CaF6Ge (#225) / vdW-DF2 / bulk modulus B 60 GPa
Ag2HgSiTe4 (Pmn21) / MACE-MPA-0 (machine-learned potential) / ΔE_f -0.2 eV per atom
R-Nb2O5, under uniaxial strain of -1% in the [001] direction / HISS / calculated lowest direct bandgap 5.272 eV / elastic strain energy 1.102 meV per atom / stress along the uniaxial loading direction (positive for tension) -2.671 GPa; vs expt.: unstrained Nb2O5 (orthorhombic, Pbam): band gap 3.5 eV
MoPd3 (#166) / OFR2 / calculated band gap 0.0 eV
ordered Hf0.25Zr0.75O2 (#21) / DFT-PBEsol / ΔE_f -3.5 eV per atom
BaPtAs (P-6m2) / DFT-PBEsol / atomic volume 25 A^3/atom
Sn2Sr (#62) / DFT-r2SCAN / atomic volume 33 A^3/atom
HfGeO4 (I41/a), +2.4% biaxial strain in the (001) plane / DD-RSH-CAM+SOC / calculated lowest direct bandgap 7.242 eV
O9SnSr3Ti2 (#164), under uniaxial strain of -1.2% in the [11-20] direction / DFT-PBEsol / atomic volume 12 A^3/atom
AlFeO6Sr2 (#225) / PBEsol+SOC (remark: not the ground state; doubtful: it includes the strain energy of another functional's geometry) / enthalpy of mixing ΔH_mix from the Pm-3m end members SrFeO3 and SrAlO3 -42.56 meV per atom
YScCuNi (F-43m) / DFT-HSE06 / DOS near E_F (about ±0.2 eV) 0.559 states/eV per atom / average electron speed at the Fermi level 6.108 10⁵ m/s
GeV (#198) / DFT-r2SCAN / atomic volume 14 A^3/atom
ordered Cd0.8Hg0.2O (#87) / MACE-MPA-0 (machine-learned potential) / bulk modulus B 119 GPa
Co7NiTi4 (#10) / DFT-HSE06 / ΔE_f 0.2 eV per atom
Ga3In4Sb7 (#160) / DFT-r2SCAN / theoretical density 5.550 g/cm^3 / average distance from each atom to its closest neighbor 2.728 Å / cell length a 4.510 Å / c lattice constant 77.49 Å / mean distance d_avg of the 4 nearest atoms from the Sb site 2.765 Å
AlLa2Si2 (#71) / DFT-r2SCAN / DOS near E_F (about ±0.2 eV) 0.653 states/eV per atom / orientationally averaged unscreened plasma frequency 3.562 eV / direction-averaged ρλ 17.72 10⁻¹⁶ Ω m²
CoIr8Ru (#83) / MACE-MPA-0 (machine-learned potential) / atomic volume 14 A^3/atom
BeHgGeSe4 (I-4) / mBJ / m_e* 0.18 m0
HfIn3N4 (#221), +0.8% (110) biaxial strain / DFT-r2SCAN / theoretical density 9.339 g/cm^3 / average distance from each atom to its closest neighbor 2.337 Å / minimum first-shell coordination distance d_min of In 2.337 Å / distance from indium to the furthest atom in its first coordination sphere 2.356 Å / strain perpendicular to the (110) plane -0.784 %
CuGdGe2Mn (#119), -3.6% (100) biaxial strain / PBEsol+U / DOS near E_F (about ±0.2 eV) 0.525 states/eV per atom / near-E_F spin polarization -24.58 % / maximum local spin moment 6.954 Bohr magnetons
NaAlTe2 (P-3m1) / PET-OMat-S (machine-learned potential) / G_Hill 21.06 GPa / Young's modulus E in the Hill approximation 53.73 GPa / C11 73.20 GPa / C12 26.39 GPa / C13 20.59 GPa / C33 77.90 GPa
Mo8Ta (#139) / optB88-vdW (remark: doubtful: it includes the strain energy of another functional's geometry) / ΔE_f -0.1 eV per atom
Hf2Nb2Zn (#139) / PET-OMat-S (machine-learned potential) / G_Hill 41.99 GPa / Young's modulus E in the Hill approximation 113.1 GPa / C11 182.8 GPa / C12 100.4 GPa / C13 95.76 GPa / C33 159.3 GPa
LaSnZn (#139) / DFT-PBEsol (remark: without LO-TO splitting) / highest phonon wavenumber at q = 0 (without LO–TO splitting) 156 1/cm